* Zr4AlC2Sb (P-6m2, No. 187), (11-20) surface plane, t_film = 8.3 Å: SOGGA (remark: doubtful: it includes the strain energy of another functional's geometry) surface energy 2.1 J/m2
* YAlSn2 (P4/mmm), neutral Y-on-Al antisite, 32-atom cell: DFT (r2SCAN) mean outward shift of the defect site's first shell of neighbours 0.070 Å, largest shift of a host atom 0.251 Å
* Mg2InPN4 (Pmn21, No. 31): DFT (PBEsol) bulk modulus 152 GPa
* ScSiSe3 (R-3, No. 148): rVV10 (remark: doubtful) hole mass (harmonic mean over directions) 2.342 m_e
* Cs2KCdF6 (C2/m, No. 12), neutral missing Cs atom (v_Cs), 30-atom cell, chemical potentials of the pure elements: hybrid DFT (HSE06) (remark: doubtful: it includes the strain energy of another functional's geometry) formation energy 7.0 eV
* Sr3SiS (Imma, No. 74): DFT (r2SCAN) bulk modulus 34 GPa
* CuBSe2 (C2/m, No. 12), Bi at the Se position (Bi_Se) (4-fold site), sublattice concentration 1/16: DFT (PBEsol) density of states within about 0.4 eV of the Fermi level 0.302 states/eV per atom
* ScTiPt (P-62m, No. 189): SevenNet-l3i5 (machine-learned potential) formation energy -0.9 eV/atom
* Hf2ZrNi4Si4 (C2/m): BEEF-vdW density of states within about 0.4 eV of the Fermi level 0.381 states/eV per atom
* Sc3CoIn (P63/mmc), (10-10) surface, 17.7 Å film: DFT (PBEsol) density of states within about 0.2 eV of the Fermi level 0.868 states/eV per atom
* LiO3 (Imm2, No. 44), (100) surface plane, t_film = 5.4 Å: MS1 (remark: doubtful: it includes the strain energy of another functional's geometry) surface energy 0.2 J/m2
* Sc3Ru2Ir (P-3m1, No. 164), (10-10) surface plane, t_film = 7.8 Å: r²SCAN+SOC work function 3.7 eV